Computed values

Crystal & Symmetry & Case & Functional & Remark & Result \\
\hline
Ag & Fm$\bar{3}$m, No. 225 & self-supporting film (orientation (110), thickness 1.74 nm), 12-layer slab & r2SCAN meta-GGA & this method missed its lab check on elements' work functions & workfunction ϕ 4.15 eV \\
NH$_3$-covered N-terminated ε-TaN(10$\bar{1}$1) surface & - & in-plane cell area 1.12 nm² & rev-vdW-DF2 & - & Φ at 5.4 adsorbates per nm² 2.01 eV; mean atoms-in-molecules (Bader) net charge per adsorbate at 5.4 per square nanometre -0.05 e \\
AlCl-covered Ru(0001) & - & in-plane cell area 1.02 nm² & rev-vdW-DF2 & at best metastable in rev-vdW-DF2; lies above a mixture of thinner and denser layers in rev-vdW-DF2 & Φ at 10.8 adsorbates per nm² 5.37 eV; mean atoms-in-molecules (Bader) net charge per adsorbate at 10.8 per square nanometre 1.04 e \\
an adlayer of TiCp on Si-terminated C54-TiSi2(111) & - & 1.36 nm² cell & rev-vdW-DF2 & - & Φ at 0.7 adsorbates per nm² 4.33 eV; mean atoms-in-molecules (Bader) net charge per adsorbate at 0.7 per square nanometre 0.81 e; Φ at 1.5 adsorbates per nm² 4.20 eV; mean atoms-in-molecules (Bader) net charge per adsorbate at 1.5 per square nanometre 0.78 e; Φ at 2.2 adsorbates per nm² 4.13 eV; mean atoms-in-molecules (Bader) net charge per adsorbate at 2.2 per square nanometre 0.75 e \\
an adlayer of atomic Nb on Si-terminated NbSi2(10-12) & - & 1.53 nm² cell & rev-vdW-DF2 & the surface itself rearranges; may be far too high, as forms that rebuild the surface were set aside & Φ at 6.5 adsorbates per nm² 4.03 eV; mean atoms-in-molecules (Bader) net charge per adsorbate at 6.5 per square nanometre 0.55 e; Φ at 7.8 adsorbates per nm² 4.01 eV; mean atoms-in-molecules (Bader) net charge per adsorbate at 7.8 per square nanometre 0.47 e \\
Zn lattice-matched in-plane to an Pd(111) substrate & - & 2 monolayers & r²SCAN+rVV10 & the program warned about an electronic state; the slab's magnetism may be an artefact & vacuum level relative to the Fermi level 4.54 eV; d$_{min}$ between first-ML atoms and substrate Pd 2.58 Å; atoms-in-molecules (AIM) charge per atom of the first layer 0.22 e; surface-layer spin moment per atom, magnitude, from Hirshfeld analysis 0.00 μ_B \\
Mo$_3$Al & Pm$\bar{3}$n, No. 223 & self-supporting film (orientation (111), thickness 0.46 nm), 7 atomic planes, top and bottom surfaces terminated by aluminum & RPBE on rescaled r²SCAN geometries & this method missed its lab check on elements' work functions & workfunction ϕ 3.88 eV \\
an adlayer of atomic H on Si-terminated Mo5Si3(110) & - & 1.01 nm² cell & rev-vdW-DF2 & - & Φ at 1.0 adsorbates per nm² 4.91 eV; mean atoms-in-molecules (Bader) net charge per adsorbate at 1.0 per square nanometre -0.38 e; Φ at 4.0 adsorbates per nm² 4.83 eV; mean atoms-in-molecules (Bader) net charge per adsorbate at 4.0 per square nanometre -0.43 e; Φ at 6.0 adsorbates per nm² 4.82 eV; mean atoms-in-molecules (Bader) net charge per adsorbate at 6.0 per square nanometre -0.49 e \\